When a free-standing Hf0.5Zr0.5O2 slab (parent phase: monoclinic P21/c, orientation: (110), cation layers: 6) (Hf and Zr alternating from plane to plane, clean and uncapped) is calculated with r²SCAN+rVV10 (remark: not checked against measurements), the surface energy σ (mean of both faces) is 1.8 J/m^2, the energy measured from that of the bulk P21/c monoclinic structure is 711.9 meV per cation, the parent bulk phase energy with the monoclinic (P21/c) bulk set to zero is 0.4 meV per cation and the abs(E_vac(top face) − E_vac(bottom face)) is 0.01 eV.
When a freestanding (111)-oriented nonpolar Pbcn HfO2 thin film with a thickness of 2 cation layers (indices in the a, b, c = 4.9, 5.7, 5.2 Å setting, adsorbate-free) is calculated with r²SCAN on r²SCAN+rVV10 geometries (remark: not checked against measurements), the surface energy σ (mean of both faces) is 1.5 J/m^2, the energy measured from that of the bulk P21/c monoclinic structure is 1190.6 meV per cation, the parent bulk phase energy with the monoclinic (P21/c) bulk set to zero is 92.7 meV per cation and the abs(E_vac(top face) − E_vac(bottom face)) is 0.00 eV.
We ran RPBE on rescaled PBEsol geometries on the molybdenum (901) surface [Im-3m] (miscut from (100), without reconstruction) (remark: not checked against measurements) and found that its surface energy σ is 3.0 J/m^2. In the lab, Mo (bcc, Im-3m) shows a mean surface energy of 2.2 J/m².
We ran r²SCAN+rVV10 on a free-standing (10-10) film of 6 cation layers cut from wurtzite (P63mc) AlN (2×1 cell, with 2 HF taken up on each face per 31 Å² cell) (remark: not checked against measurements) and found that its surface energy σ (mean of both faces, relative to the crystal and free HF at 0 K) is -1.2 J/m^2, its formation energy from bulk wurtzite (P63mc) and free HF molecules at 0 K is -195.7 meV per cation and its total-energy change on adsorption per HF added to the pristine slab (negative if stabilizing) is -3.717 eV.